DFT results

Task: estimate the r2SCAN+rVV10 result for an adsorbed W_6 cluster on the clean (001) surface of C54-type TiSi2 (unreacted with the surface) (remark: this method missed its lab check; rests on an intact structure that is metastable against reacting with the surface; the thin slab distorts; the surface is metastable, as it has a lower form).
Answer: energy of the heaped or upright form less the flat-lying form -0.19 eV

Q: What does r2SCAN+rVV10 give for a supported Rh5 cluster on SiO2(101) in the α-cristobalite phase (NH2 density 4.9 nm⁻²) (unreacted with the surface) (remark: this method missed its lab check; may include a change of the surface itself; the surface is metastable, as it has a lower form; the flat form isn't level)?
A: The energy of the heaped or upright form less the flat-lying form is -0.91 eV.

Q: What does r2SCAN+rVV10 give for a 6-atom Sn cluster on a free monolayer of MoS2, with one top S in 16 missing (unreacted with the surface) (remark: this method missed its lab check; the flat form isn't level)?
A: The energy of the heaped or upright form less the flat-lying form is -0.91 eV.

Task: estimate the rev-vdW-DF2 result for Ni_3 cluster on β-Si3N4(10-10) with 4.5 NH2 and 4.5 NH groups per nm² (unreacted with the surface) (remark: the same calculation in r2SCAN+rVV10 missed its lab check; may include a change of the surface itself; an atom lies within the surface; the flat form isn't level).
Answer: energy of the heaped or upright form less the flat-lying form -0.04 eV

Q: What does r2SCAN+rVV10 give for Fe ad-cluster of 4 atoms on Cu(100) (unreacted with the surface) (remark: this method missed its lab check)?
A: The energy of the heaped or upright form less the flat-lying form is 0.94 eV.

Task: estimate the r2SCAN+rVV10 result for a 4-atom Co cluster on bare CoSi2(111), ending in a Si-Co-Si trilayer (unreacted with the surface) (remark: this method missed its lab check; the flat form isn't level).
Answer: energy of the heaped or upright form less the flat-lying form 3.91 eV

Task: estimate the rev-vdW-DF2 result for Ag_3 on ML 1T-SnS2 (unreacted with the surface) (remark: the same calculation in r2SCAN+rVV10 missed its lab check).
Answer: energy of the heaped or upright form less the flat-lying form -0.39 eV

Task: estimate the r2SCAN+rVV10 result for the MgO(100)-supported Re_3 cluster (bare support) (unreacted with the surface) (remark: this method missed its lab check; the program warned about an electronic state; the flat form isn't level).
Answer: energy of the heaped or upright form less the flat-lying form -0.14 eV

Task: estimate the DFT-PBEsol result for a 5-atom Mn cluster on bare ZrN(100) (unreacted with the surface) (remark: the same calculation in r2SCAN+rVV10 missed its lab check).
Answer: energy of the heaped or upright form less the flat-lying form -1.21 eV

Q: What does r2SCAN+rVV10 give for the TiC(100)-supported In_5 cluster (bare support) (unreacted with the surface) (remark: this method missed its lab check; a larger cell may hold a lower, longer shape)?
A: The energy of the heaped or upright form less the flat-lying form is 0.48 eV.

Task: estimate the DFT-PBEsol result for Zn ad-cluster of 4 atoms on Mo(110) (unreacted with the surface) (remark: the same calculation in r2SCAN+rVV10 missed its lab check).
Answer: energy of the heaped or upright form less the flat-lying form 1.10 eV

Task: estimate the DFT-PBEsol result for Zn 3-atom cluster supported on TiN(111) with a complete O layer occupying the next layer of N sites (unreacted with the surface) (remark: the same calculation in r2SCAN+rVV10 missed its lab check; the heaped form may be barely stable, or a saddle; an idealized termination; the flat form isn't level).
Answer: energy of the heaped or upright form less the flat-lying form 0.90 eV

Task: estimate the RPBE result for Pd ad-cluster of 6 atoms on Rh(111) (unreacted with the surface) (remark: the same calculation in r2SCAN+rVV10 missed its lab check; a larger cell may hold a lower, longer shape).
Answer: energy of the heaped or upright form less the flat-lying form 0.97 eV

Q: What does DFT-PBEsol give for the AlN(10-10)-supported Co_3 cluster (bare support) (unreacted with the surface) (remark: the same calculation in r2SCAN+rVV10 missed its lab check)?
A: The energy of the heaped or upright form less the flat-lying form is 1.64 eV.

Task: estimate the r2SCAN+rVV10 result for Nb_2 cluster on graphene (unreacted with the surface) (remark: this method missed its lab check).
Answer: energy of the heaped or upright form less the flat-lying form 0.43 eV

Q: What does r2SCAN+rVV10 give for Re ad-cluster of 6 atoms on Ta(110) (unreacted with the surface) (remark: this method missed its lab check)?
A: The energy of the heaped or upright form less the flat-lying form is 2.04 eV.